Y₂Ni₂BiSb in #160; DFT-r2SCAN (remark: doubtful: it includes the strain energy of another functional's geometry); formation energy per atom: -0.88 eV per atom
Sc₂Ge₂Se₅ in #164; PET-OMat-S (machine-learned potential) (remark: doubtful: it includes the strain energy of another functional's geometry); formation energy per atom: -0.98 eV per atom
Ni₆CuIn₂Au₃ in #25; DFT (LDA) (remark: doubtful: it includes the strain energy of another functional's geometry); formation energy per atom: 0.07 eV per atom
Si₃GeO₈ in #115; DFT-PBEsol (remark: doubtful: it includes the strain energy of another functional's geometry); formation energy per atom: -2.42 eV per atom
Al₈C₃Si₃ in #8; DFT (LDA); formation energy per atom: 0.18 eV per atom
Pb₄Sn₂S₄TeSe in #38; PET-OMat-S (machine-learned potential); formation energy per atom: -0.45 eV per atom
Cd₆S₅Se in #156; MACE-MPA-0 (machine-learned potential); formation energy per atom: -0.64 eV per atom
chalcopyrite InGaP₂ in #122; vdW-DF2 (remark: doubtful: it includes the strain energy of another functional's geometry); formation energy per atom: -0.22 eV per atom
In3GaO6 in R3; DFT-PBE; formation energy per atom: -1.60 eV per atom
HfZrS₄ in #11; vdW-DF (remark: doubtful: it includes the strain energy of another functional's geometry); formation energy per atom: -1.81 eV per atom
Cd₂HgZn₂S₅ in #160; r2SCAN+rVV10 (remark: doubtful: it includes the strain energy of another functional's geometry); formation energy per atom: -0.76 eV per atom
Ga4Al3InP8 in Pm; DFT-r2SCAN (remark: doubtful: it includes the strain energy of another functional's geometry); formation energy per atom: -0.57 eV per atom
C15 ScAl₂; DFT-PBEsol; formation energy per atom: -0.49 eV per atom [expt.: formation enthalpy -141.6 kJ/mol (reaction calorimetry)]
Ge₄S₂SeTe in #6; SevenNet-l3i5 (machine-learned potential) (remark: doubtful: it includes the strain energy of another functional's geometry); formation energy per atom: -0.17 eV per atom
WGeSi in #107; DFT-PBEsol; formation energy per atom: -0.21 eV per atom
BiSb3Se2Te4 in Cm; DFT (LDA) (remark: doubtful: it includes the strain energy of another functional's geometry); formation energy per atom: -0.13 eV per atom
tetragonal strontium zirconium oxide in #140; DFT-PBEsol (remark: doubtful); formation energy per atom: -3.41 eV per atom [expt.: SrZrO3 (Pnma): formation enthalpy -1767.3 kJ/mol (298 K)]
LiBiHfTiO₆ in #146; LAK (remark: doubtful: it includes the strain energy of another functional's geometry); formation energy per atom: -2.84 eV per atom
NaBiTiSnO6 in R3; MACE-MPA-0 (machine-learned potential); formation energy per atom: -2.12 eV per atom
CuCdHfSnO₆ in #146; DFT-PBEsol; formation energy per atom: -1.84 eV per atom
AgNO2 in Imm2, sheet, 1 layer; MACE-MPA-0+D3(BJ) (machine-learned potential); formation energy per atom: -0.16 eV per atom
ZrTa₅C₆ in #164; DFT (LDA); formation energy per atom: -0.74 eV per atom
TaTe2 in P63/mmc, sheet, 1 layer; PBE+D3(BJ); formation energy per atom: -0.17 eV per atom
WMoSe₄ in #51; DFT (LDA) (remark: doubtful: it includes the strain energy of another functional's geometry); formation energy per atom: -0.61 eV per atom